[RPBE//rev-vdW-DF2] CH3N(CH)CHCN(CH2)CH3(ads) → CH3N(C)CHCN(CH2)CH3(ads) + H(ads) on the Co(0001) surface: activation barrier relative to the adsorbed reactant = 0.61 eV
[r2SCAN+rVV10] polar orthorhombic (Pca21) ZrO2 with uncompensated vacancies on 1.56% of the O sites, (001) film at 0% biaxial strain, Zr32O63 cell: mean Bader net atomic charge on zirconium = 2.65 e, mean Bader net atomic charge on oxygen = -1.35 e